{"formula": "reaction Sc(Cp)* → Sc(cyclo[CCHCHCHCH])* + H* on Al/Sc-terminated Al3Sc(111) precovered with 6.9 Sc per nm²", "case": "surface cell area 1.16 nm²", "xc": "rev-vdW-DF2", "remark": "this method puts whole depositions too far uphill; the program warned about an electronic state", "Δ_rE for separately adsorbed species [eV]": -0.86}
{"formula": "β-Si3N4(0001) surface with 6.0 NH2 and 6.0 NH groups per nm²", "case": "etch step (*N)2(*NH)Si(NH2) + HCl(g) + H2O(g) → (*N)2(*NH)SiCl + H2O(g) + NH3(g) (HCl replacing NH2, with H2O as the proton's relay), 1.50 nm² surface cell", "xc": "ωB97M-V//r2SCAN+rVV10 with a CCSD(T) cluster correction", "remark": "not checked against measurements", "E_rxn, isolated reactants to isolated products [eV]": -0.42, "energy change from the separated reactants to the products as adsorbed, desorption not included [eV]": -1.12, "E_des of both gaseous products [eV]": 0.70}
{"formula": "step Co(MeNC(Me)NMe)* → Co* + MeNC(Me)NMe* on the (110) facet of CoSi2 with mixed Co–Si termination", "case": "Me-amd: N,N'-dimethylacetamidinate", "xc": "rev-vdW-DF2", "remark": "this method puts whole depositions too far uphill", "Δ_rE for separately adsorbed species [eV]": -0.48}
{"formula": "non-crystalline In2O3", "case": "reaction In-O + CH3OH → In-OCH3 + H-O of one molecule with one In-O bond, mean value for 3 representative bonds", "xc": "PBE0-D3(BJ) on r2SCAN+rVV10 geometries", "remark": "the same calculation in r2SCAN+rVV10 missed its lab check on reaction energies; a learned potential made the glass; the search is unsure in glasses with a metal; many such bonds gave no path; at some sites the attacked bond doesn't fully break; at some sites it includes a lasting rearrangement of the glass", "Δ_rE relative to the infinitely separated molecule and glass, negative if exoergic [eV]": 2.89}
{"formula": "HCOOH* → HCO* + OH* elementary step on iridium (111) with 1.9 acac ligands per square nanometre", "case": "1.61 nm² cell, acac: acetylacetonate", "xc": "optB88-vdW//rev-vdW-DF2", "remark": "not checked against measurements", "Δ_rE for separately adsorbed species [eV]": -0.07}
{"formula": "(111)-oriented germanium in which every top surface atom carries one H atom", "case": "etch step (*Ge)GeF3 + HF(g) + HF(g) → *GeH + GeF4(g) + HF(g) (HF breaking the last Ge-Ge back bond, with a second HF as the proton's relay; once the site has reacted with 2 HF), 1.25 nm² surface cell", "xc": "HSE06-D3(BJ)//r2SCAN+rVV10", "remark": "not checked against measurements; may include the relief of strain in an etched pit; other bonds change too; the product probably lies well above its usual form", "E(separated products) − E(separated reactants) [eV]": 1.41}
{"formula": "α-cristobalite SiO2(101) with 4.9 Q3 silanols (single Si-OH) per nm²", "case": "reaction O-W(NtBu)2(NMe2)* + O3 → O-W(NtBu)2(NMeCH2-OOOH)* (oxidant's insertion; following O-H* + W(NtBu)2(NMe2)2 → O-W(NtBu)2(NMe2)* + HNMe2; the grafted W is bonded to one O of the surface), 1.63 nm² surface cell", "xc": "r2SCAN+rVV10", "remark": "not checked against measurements", "energy change on going from the separated reactants to the product [eV]": -2.05, "ΔE_rxn from the separated reactants to the product, at the most favourable site found [eV]": -2.57}
{"formula": "the reaction OH* → H* + O* on Hf/N-terminated HfN(100)", "xc": "r2SCAN+rVV10//rev-vdW-DF2", "remark": "not checked against measurements", "Δ_rE for separately adsorbed species [eV]": -0.02}
{"formula": "(100)-(2×1) Si0.5Ge0.5 with one H on each dimer atom", "case": "etch step H(g) → H (on its neighbour Si), with the surface's Ge-Si parted (the first reaction of H• near the Ge-Si back bond of (*Si)2GeH2; once the site has reacted with 1 H2), near the site: one Si atom starts bonded to Si at 2.36, Ge at 2.38, Ge at 2.39, Ge at 2.40 Å, 1.22 nm² cell", "xc": "rev-vdW-DF2//r2SCAN+rVV10", "remark": "not checked against measurements; its electronic state is in doubt; one random arrangement of the alloy", "energy change from the separated reactants to the product [eV]": -1.19}
{"formula": "a-SiO_x with x = 1.5 (simulation cell: Si44O66)", "case": "reaction Si-O + H2 → Si-H + H-O of one molecule with one Si-O bond, minimum over the sampled bonds of this type", "xc": "PBE0-D3(BJ) on r2SCAN+rVV10 geometries", "remark": "the same calculation in r2SCAN+rVV10 missed its lab check on reaction energies; the glass is a bond-switching model", "Δ_rE relative to the infinitely separated molecule and glass, negative if exoergic [eV]": 0.52}
{"formula": "non-crystalline Y2Si2O7", "case": "reaction Y-O + NH3 → Y-NH2 + H-O of one molecule with one Y-O bond, one representative site: d(Y–O) = 2.3 Å, attacked Y neighbors 7 O, leaving O neighbors 1 Si + 3 Y, ∠Y–O–X = 98°, 105°, 129° from this bond", "xc": "rev-vdW-DF2 on r2SCAN+rVV10 geometries", "remark": "the same calculation in r2SCAN+rVV10 missed its lab check on reaction energies; a learned potential made the glass; other bonds change too; the search is unsure in glasses with a metal; the attacked bond doesn't fully break", "Δ_rE relative to the infinitely separated molecule and glass, negative if exoergic [eV]": 1.98}
{"formula": "loss of one H atom from adsorbed C2H2 to the surface, forming CHC* and H*, on Al-terminated Ni2Al3(10-11)", "xc": "RPBE//rev-vdW-DF2", "remark": "not checked against measurements", "Δ_rE for separately adsorbed species [eV]": 0.62}
{"formula": "reaction Ni(PF3)* → Ni* + PF3* on Ni/Si-terminated NiSi(010) (axes b < a < c)", "xc": "optB88-vdW//rev-vdW-DF2", "remark": "this method puts whole depositions too far uphill", "Δ_rE for separately adsorbed species [eV]": 0.45}
{"formula": "NH3* → NH2* + H* on η2-CuAl(001) (Al/Cu-terminated, axis convention b < c < a)", "xc": "optB88-vdW//rev-vdW-DF2", "remark": "not checked against measurements", "Δ_rE for separately adsorbed species [eV]": -0.50}
{"formula": "SiH2Cl2(ad) → SiH2Cl(ad) + Cl(ad) on RuSi(110) (CsCl prototype, Ru/Si-terminated) with TMM precoverage 2.1 nm⁻²", "case": "0.97 nm² cell, tmm: trimethylenemethane", "xc": "rev-vdW-DF2", "remark": "not checked against measurements; the surface itself rearranges; the layer rearranges into a higher form than its reference, and a lower one may exist; an adsorbed state may be short-lived; it may split as it lands", "Δ_rE for separately adsorbed species [eV]": -0.49}
{"formula": "otherwise clean GaP(110)", "case": "reaction Al(CH3)2* → AlCH3* + CH3* (decomposition of an adsorbed fragment; the group's CH3 moves to a surface Ga atom that is bonded to its site, and its Al atom bonds to a surface P atom that is two bonds from its site) at two bonded surface atoms (Ga-CH3 and P-Al(CH3)2), 1.25 nm² supercell", "xc": "HSE06-D3(BJ)//r2SCAN+rVV10", "remark": "not checked against measurements; the initial surface has a lower form; the surface rearranged as it relaxed", "E_rxn [eV]": 0.01}
{"formula": "Si(100)(2×1) with two Cl atoms per dimer (one on each Si)", "case": "etch step (*Si)SiCl3 + H2O(g) → *SiH + SiCl3(OH)(g) (H2O breaking the last Si-Si back bond; once the site has reacted with 2 Cl2), 1.18 nm² surface cell", "xc": "HSE06-D3(BJ)//r2SCAN+rVV10 with a CCSD(T) cluster correction", "remark": "not checked against measurements; includes the strain of a crowded layer; may include the relief of strain in an etched pit", "E(separated products) − E(separated reactants) [eV]": -3.06, "energy of reaction from infinitely separated reactants to surface-bound products prior to desorption [eV]": -3.51, "energy required to desorb the volatile reaction product [eV]": 0.46}
{"formula": "surface reaction Si3H8* → SiH3SiHSiH3* + H* on silicon-terminated TaSi2(10-12) precovered with 7.9 CH3/nm²", "case": "surface cell area 1.53 nm²", "xc": "RPBE//rev-vdW-DF2", "remark": "not checked against measurements; the surface itself rearranges; the layer rearranges into a lower form than its reference; an adsorbed state may be short-lived; it may split as it lands; the layer rearranges into a higher form than its reference, and a lower one may exist; the layer has a lower arrangement that the search missed", "Δ_rE for separately adsorbed species [eV]": 0.91}
{"formula": "decomposition of surface-bound Pt(cyclo-CCHCHCHCH) to adsorbed Pt and adsorbed cyclo-CCHCHCHCH on platinum (111)", "xc": "optB88-vdW//rev-vdW-DF2", "remark": "this method puts whole depositions too far uphill; an adsorbate's ring lies on the surface, and has nearly left its metal", "Δ_rE for separately adsorbed species [eV]": 0.67}
{"formula": "reaction Ti(N(CH3)2)Cl2* → Ti(N(CH3)2)Cl* + Cl* on Si/Ti-terminated Ti5Si3(0001)", "xc": "rev-vdW-DF2", "remark": "this method puts whole depositions too far uphill; the program warned about an electronic state", "Δ_rE for separately adsorbed species [eV]": -0.49}
{"formula": "loss of one F atom from adsorbed AlF2 to the surface, forming AlF* and F*, on Al-terminated NiAl(100)", "xc": "rev-vdW-DF2", "remark": "this method puts whole depositions too far uphill", "Δ_rE for separately adsorbed species [eV]": -0.36}
{"formula": "bare Ru(10-10)", "case": "etch step XeF2(g) → F (on 1 Ru) + XeF (on 2 Ru) (XeF2 breaking its Xe-F bond), 0.92 nm² cell", "xc": "RPBE//r2SCAN+rVV10", "remark": "not checked against measurements; its electronic state is in doubt; r2SCAN+rVV10's magnetism here may be an artefact", "energy change from the separated reactants to the product [eV]": -2.27}
{"formula": "diamond(001)-2×1 with H on all other surface sites", "case": "reaction C2H5* → H* + C2H4(g) (β-hydride elimination; the group's β H atom goes to the C atom that bore the alkyl) at the two atoms of one dimer (C-C2H5 and C-H), 1.01 nm² surface cell", "xc": "HSE06-D3(BJ)//r2SCAN+rVV10", "remark": "not checked against measurements", "E_rxn to fully separated products [eV]": 1.08}
{"formula": "PSG with a cation fraction P/(P + Si) of 1/9 (model Si32P4O74)", "case": "reaction Si-O + CH3OH → Si-OCH3 + H-O of one molecule with one Si-O bond, minimum over the sampled bonds of this type", "xc": "PBE0-D3(BJ) on r2SCAN+rVV10 geometries", "remark": "the same calculation in r2SCAN+rVV10 missed its lab check on reaction energies; the glass is a bond-switching model", "Δ_rE relative to the infinitely separated molecule and glass, negative if exoergic [eV]": -0.62}